DFT results

r²SCAN run on amorphous Si:H (56 at.% Si and 44 at.% H, mass density 1.968 g cm⁻³) (remark: a learned potential made the glass) finished: static dielectric constant = 9.968
HSE run on amorphous Al2O3, Ce-on-Al substitution (remark: this method failed its lab check; a learned potential made the glass) finished: standard deviation over sites of the +1/0 transition level above the valence band edge = 0.50 eV
r²SCAN+rVV10 run on amorphous Si–B–Li–O (18.5 at.% Si, 16.7 at.% B, 1.9 at.% Li and 63 at.% O) (remark: a learned potential made the glass; the cells have voids; this method failed its lab check; its conductivities tend to be low) finished: diffuson thermal conductivity (Allen-Feldman) at room temperature = 0.766 W m⁻¹ K⁻¹, thermal diffusivity α at room temperature = 0.449 mm²/s
r²SCAN+rVV10 run on amorphous Al–O–N (45.2 at.% Al, 29.1 at.% O and 25.8 at.% N) (remark: a learned potential made the glass) finished: specific heat capacity in the harmonic approximation at 500 K = 1.01 J/g·K, specific heat capacity in the harmonic approximation at 600 K = 1.06 J/g·K